Computed values

Compound & Symmetry & Case & Theory & Result & experiment \\
\hline
B1 PbSe(001) slab & - & slab thickness = 6.1 Å & HSE06@PBE & electron affinity (EA) 3.01 eV & PbSe (Fm-3m): electron affinity = 4.2 eV \\
fluorite-type PtSn$_2$ & Fm$\bar{3}$m & - & AM05 & electronic DOS in a window of about ±0.2 eV centered on the Fermi energy 0.343 states/eV per atom; average Fermi velocity 8.903 10⁵ m/s & - \\